Simulation summary

* SrMgGe (space group P4/nmm): r2SCAN meta-GGA vibrational free energy at 50 K 28 meV per atom, vibrational free energy at 100 K 23 meV per atom, vibrational free energy at 200 K 2 meV per atom, vibrational free energy at 298 K -30 meV per atom, vibrational free energy at 600 K -171 meV per atom, vibrational free energy at 1000 K -419 meV per atom
* SmCdGa (space group P-62m): HSE06 hybrid DFT 300 K conductivity-to-relaxation-time ratio (undoped) 59 ×10¹⁸ per Ω m s, 600 K conductivity-to-relaxation-time ratio (undoped) 59 ×10¹⁸ per Ω m s, 900 K conductivity-to-relaxation-time ratio (undoped) 61 ×10¹⁸ per Ω m s
* Ba3SbBO3 (space group P63/mmc), p-type carriers: r2SCAN + spin-orbit coupling Seebeck coefficient α for a doping density of 1e+18/cm³ at 900 K 722 μV K⁻¹, Seebeck coefficient α for a doping density of 1e+19/cm³ at 900 K 524 μV K⁻¹, Seebeck coefficient α for a doping density of 1e+20/cm³ at 900 K 325 μV K⁻¹, Seebeck coefficient α for a doping density of 1e+21/cm³ at 900 K 125 μV K⁻¹
* B4C (tetraboron carbide) (space group Cm): r2SCAN meta-GGA isochoric specific heat capacity (298 K) 0.927 J/g·K
* SnGe3O8 (space group Immm), p-type carriers: PBEsol on HSE06 bands drift mobility at 300 K 24 cm²/(V s), weighted mobility μw at 300 K 40 cm²/(V s), diffusivity at 300 K 0.62 cm²/s, carrier momentum relaxation time τm at T = 300 K 20 fs, relative contribution of the acoustic branches to electrical resistivity (nearest 5%) 5, conductivity mass (300 K) 1.4 m_0
* Zr6ON (space group R-3): r2SCAN meta-GGA plasma frequency along the a axis 2.3 eV, c-axis plasma frequency 3.0 eV
* GaAl3N4 (space group Pm), conduction electrons: r2SCAN + spin-orbit coupling Seebeck coefficient α for a doping density of 1e+18/cm³ at 900 K -478 μV K⁻¹, Seebeck coefficient α for a doping density of 1e+19/cm³ at 900 K -283 μV K⁻¹, Seebeck coefficient α for a doping density of 1e+20/cm³ at 900 K -115 μV K⁻¹
* Sr2Ca3As4 (space group P21/c), at 600 K: r2SCAN+rVV10 phonon thermal conductivity along the a axis 0.82 W/m·K, κL,b 0.87 W/m·K, lattice thermal conductivity along the c axis 0.90 W/m·K
* La4O4SeS2 (space group Amm2), T/K = 600: r2SCAN meta-GGA intragrain lattice thermal conductivity along a for a grain size of 100 nm 2.8 W/m·K, b-axis lattice thermal conductivity of a single 100 nm grain 3.2 W/m·K, intragranular κ_lat along the c axis (grain size 100 nm) 1.3 W/m·K
* La3TaO7 (space group P-1): r2SCAN meta-GGA Frohlich constant for electrons 4.11, stabilisation energy of the electron polaron 287 meV, mean longitudinal optical phonon energy 65 meV
* cubic Laves phase TaCo2, T/K = 600: r2SCAN meta-GGA cubic anharmonic force as a percentage of the harmonic force at classical thermal displacements 16, four-phonon percentage of the total scattering rate of heat-carrying phonons 11, percent of lattice heat conduction due to interband phonon tunneling 5
* rock-salt nickelous oxide, T/K = 600: r2SCAN+U cubic anharmonic force as a percentage of the harmonic force at classical thermal displacements 24, four-phonon percentage of the total scattering rate of heat-carrying phonons 17, percent of lattice heat conduction due to interband phonon tunneling 1